Computed values

compound  space group  case  functional  calculated energy gap [eV]
tantalum vanadium boride (TaVB<sub>3</sub>)  #63  (001)-oriented surface, 9.1 Å slab  hybrid DFT (HSE06)  0.00